DFT results

| formula | space group | method | result |
|---|---|---|---|
| orthorhombic Zr₂Co₂Sn | No. 65 | DFT-r2SCAN | orbital-resolved DOS at EF for Zr 4d (eV⁻¹ per Zr atom) 0.85; orbital-resolved DOS at EF for Co 3d (eV⁻¹ per Co atom) 0.41; orbital-resolved DOS at EF for Sn 5s (eV⁻¹ per Sn atom) 0.048; orbital-resolved DOS at EF for Sn 5p (eV⁻¹ per Sn atom) 0.27 |
| tetragonal Rh₂PtIn | No. 139 | DFT-r2SCAN | occupation n_5p per In atom 2.1; occupied In 5p band centre relative to EF -4.02 eV |
| monoclinic Y₂Ta₂C₃ | No. 12 | DFT-r2SCAN | nearest-neighbour Ta–C distance 2.14 Å; nearest-neighbour Y–C distance 2.51 Å |
| C11H7ClN4O | P-1 | r2SCAN+rVV10 | mh* (3° from c*) 2.3 m_e; hole mass along an axis tilted 3° from [110] 5.0 m_e; hole mass along an axis tilted 25° from [1−10] 16 m_e |
| SrCoGe | P4/nmm | r2SCAN+rVV10 | plasma energy 2.41 eV; RMS Fermi velocity 3.06 ×10⁵ m/s; product of resistivity and mean free path 27.7 ×10⁻¹⁶ Ω m²; lowest free-carrier plasma energy 2.39 eV; largest intraband plasma frequency 2.46 eV; ρλ along the most favorable axis 26.0 ×10⁻¹⁶ Ω m² |
| orthorhombic BaAl₄Te₇ | No. 31 | r2SCAN+rVV10 | mean Bader charge on barium atoms 1.51 e; mean Bader charge on aluminum atoms 1.99 e; mean Bader charge on tellurium atoms -1.35 e |
| trigonal CrTeCl | No. 156 | r2SCAN+rVV10 | ΔE to next VB (same spin) 0.00 eV |
| rhombohedral La₃ScNi₈ | No. 160 | DFT-r2SCAN | colour parameter L* 80; color coordinate a* 0.00; CIELAB b* 1; colour coordinate C* (CIELAB) 1 |
| monoclinic KLiTiN₂ | No. 12 | DFT-r2SCAN | calculated band gap Eg 2.26 eV |
| cubic TiSiO₄ (titanium orthosilicate) | No. 216 | DFT-r2SCAN | C11 146 GPa; C12 109 GPa; C44 36.6 GPa |
| YRh4ZnAl2 | P4/mmm | DFT-r2SCAN | ρλ product along the least favorable axis 26.1 ×10⁻¹⁶ Ω m² |
| orthorhombic SrRh₅As₂ | No. 71 | DFT-r2SCAN | imaginary part of the interband dielectric function at 3 eV 13; imaginary part of the interband dielectric function at 5 eV 5.2 |
| monoclinic CaY₂F₈ | No. 8 | DFT-r2SCAN | energy separation between the two highest valence bands 0.00 eV |
| triclinic Ag₆ZnSb | No. 2 | DFT-r2SCAN | enthalpy of formation 0.08 eV per atom |
| Ra2CaSeO6 | Fm-3m | DFT-r2SCAN | mean atomic volume 14.4 Å3/atom |
| tetragonal Li₄CuAuSb₂ | No. 115 | DFT-r2SCAN | mean atomic volume 16.6 Å3/atom |
| Nd3ReO7 | Cmcm | DFT-r2SCAN | C11 296 GPa; C12 106 GPa; C13 125 GPa; C22 196 GPa; C23 59.5 GPa; C33 278 GPa |
| hexagonal Na₂Se₂ (sodium diselenide) | No. 194 | r2SCAN+rVV10 | band gap pressure coefficient -2.2 meV/GPa; calculated hydrostatic deformation potential of the gap (dE_g/dlnV) 0.06 eV; calculated V(∂Eg^dir/∂V) 0.06 eV; bulk modulus of elasticity 26.4 GPa |
| Ra2AmNbO6 | Fm-3m | DFT-r2SCAN | enthalpy of formation -3.12 eV per atom |
| tetragonal SrAuIn₂Ge | No. 107 | DFT-r2SCAN | nearest-neighbour Au–Ge distance 2.52 Å; nearest-neighbour Au–In distance 2.80 Å; nearest-neighbour Sr–Ge distance 3.43 Å |
| Mg4IrCu2 | R-3m | DFT-r2SCAN | colour parameter L* 84; color coordinate a* -6; CIELAB b* -2; colour coordinate C* (CIELAB) 7 |
| orthorhombic Ca₂Au₅Si₃ | No. 36 | DFT-r2SCAN | enthalpy of formation -0.46 eV per atom |
| monoclinic Na₂MnCrTe₄ | No. 10 | DFT-HSE06 | calculated band gap Eg 0.00 eV |
| Ni2CrSe4 | P-1 | DFT-r2SCAN | orbital-resolved DOS at EF for Ni 3d (eV⁻¹ per Ni atom) 0.40; orbital-resolved DOS at EF for Cr 3d (eV⁻¹ per Cr atom) 0.25; orbital-resolved DOS at EF for Se 4p (eV⁻¹ per Se atom) 0.37 |
| rhombohedral Ca₂Ag₅Zn₁₂ | No. 166 | DFT-r2SCAN | mean Bader atomic volume of calcium 14.3 Å^3; mean Bader atomic volume of silver 18.7 Å^3; mean Bader atomic volume of zinc 16.7 Å^3 |
| C14H34CuN4O18S2 | P-1 | r2SCAN+rVV10 | mean Bader charge on nitrogen atoms -1.36 e; mean Bader charge on hydrogen atoms 0.47 e; mean Bader charge on copper atoms 1.32 e; mean Bader charge on carbon atoms 0.27 e; mean Bader charge on oxygen atoms -1.33 e; mean Bader charge on sulfur atoms 4.07 e |
| tetragonal KEu₄F₁₀ | No. 87 | DFT-r2SCAN | plasma energy 0.23 eV; RMS Fermi velocity 0.14 ×10⁵ m/s; product of resistivity and mean free path 140 ×10⁻¹⁶ Ω m²; lowest free-carrier plasma energy 0.21 eV; largest intraband plasma frequency 0.27 eV; ρλ along the most favorable axis 107 ×10⁻¹⁶ Ω m² |
| monoclinic Tl₂Co₃Br₈ | No. 12 | r2SCAN+U+rVV10 | absolute value of the spin moment μS at the Co site (SOC included) 2.66 μ_B |
| tetragonal Sr₂IrZn₃Ga₄ | No. 115 | DFT-r2SCAN | enthalpy of formation -0.43 eV per atom |
| orthorhombic Ir₂FeSi | No. 63 | DFT-r2SCAN | mean atomic volume 13.5 Å3/atom |
| cubic AlV₄S₈ | No. 216 | DFT-r2SCAN | mean Bader charge on aluminum atoms 2.33 e; mean Bader charge on vanadium atoms 1.50 e; mean Bader charge on sulfur atoms -1.04 e |
| trigonal BaAg₃Sb₂ | No. 164 | r2SCAN+rVV10 | occupation n_5p per Sb atom 4.3; occupied Sb 5p band centre relative to EF -2.29 eV |